Computed values

low-density a-InGaZnO4 model with ρ = 5.24 g·cm⁻³, O atom (bonded to 1 In, 1 Ga and 2 Zn; to 1 In, 1 Ga and 1 Zn without the defect; 3.09 Å from the defect) at interstitial H (charge -1; as a hydroxyl; nearest metals Ga at 2.5 Å, In at 2.6 Å, Zn at 2.8 Å, In at 3.0 Å and In at 3.1 Å) by r²SCAN (remark: not checked against measurements; a learned potential made the glass; metals trap two of the electrons, and in HSE06 such forms are almost never as stable as charge +1; without the cell's charged background, about 0.2 eV higher per unit of positive charge; with the core hole its sign may differ) → O 1s binding energy shift in the initial-state approximation, relative to the O mean in the pristine film 0.14 eV, O 1s binding energy shift without final-state effects, relative to the same atom in the absence of the defect -0.03 eV